Calculated properties

According to PET-MAD-S 1.6 (machine-learned potential), BaGeF6 (R-3) has an incompressibility of 21 GPa. According to PET-OMat-S (machine-learned potential), Mn3BeSe4 (R3m, rhombohedral) (remark: not the ground state) has an incompressibility of 48 GPa. At the PET-OMat-S (machine-learned potential) level, NbSnGe2 (Pmc2_1, orthorhombic) shows an incompressibility of 94 GPa. At the GGA-PBEsol level, BiZrLa (P4/nmm, tetragonal) shows an incompressibility of 74 GPa. At the GGA-PBEsol level, Ga2Al3ZnCa3 (P-62m, hexagonal) shows an incompressibility of 56 GPa. According to EAM (force field), MoWTa2 (F-43m, cubic) has an incompressibility of 236 GPa. According to PET-OMAD-S (machine-learned potential), Ca5STe4 (I-4m2, tetragonal) (remark: doubtful: the cell is unstable against strain in DFT) has an incompressibility of 26 GPa. According to r²SCAN, WCuAl2 (P4/mmm) has an incompressibility of 175 GPa. According to PET-OMat-S (machine-learned potential), ZnLi2Au (F-43m, cubic) has an incompressibility of 56 GPa. At the GGA-PBEsol level, Ga2Te3 (Imm2, orthorhombic) shows an incompressibility of 28 GPa. According to PET-OMAD-S (machine-learned potential), GaBAl4N6 (Cm, monoclinic) has an incompressibility of 213 GPa. At the rVV10 level, Ta3Se2 (I4/mmm, tetragonal) shows an incompressibility of 73 GPa. At the PET-OMat-S (machine-learned potential) level, CdZn3Mg2Se2Te4 (C2, monoclinic) shows an incompressibility of 41 GPa. At the PET-OMAD-S (machine-learned potential) level, BaKSeCl (P4/mmm, tetragonal) shows an incompressibility of 30 GPa. At the GGA-PBEsol level, AlSc3N (Cmmm, orthorhombic) shows an incompressibility of 106 GPa. According to GGA-PBEsol, Al2GaInSb4 (P-4m2, tetragonal) has an incompressibility of 51 GPa. According to SevenNet-l3i5 (machine-learned potential), Au2Ag3 (R-3m) has an incompressibility of 114 GPa. According to GGA-PBEsol, Li2SrS2 (P-3m1) has an incompressibility of 47 GPa. According to r²SCAN, Ir4ScSr (F-43m, cubic) has an incompressibility of 196 GPa. According to SevenNet-0 (machine-learned potential), CuIrNb2 (P4/mmm, tetragonal) (remark: doubtful: it relaxed to a cell whose proportions differ from the given one's by over 8%) has an incompressibility of 124 GPa. According to GGA-PBEsol, In2MgS2Te2 (C2, monoclinic) has an incompressibility of 28 GPa. According to GGA-PBEsol, SnNiO2 (P6_3/mmc, hexagonal) (remark: not the ground state; doubtful) has an incompressibility of 152 GPa. According to PET-MAD-S 1.6+D3(BJ) (machine-learned potential), ZnGa2SnN4 (I-42m) has an incompressibility of 171 GPa. According to PET-MAD-S 1.6 (machine-learned potential), Ga6Ba (P4/mmm, tetragonal) has an incompressibility of 49 GPa.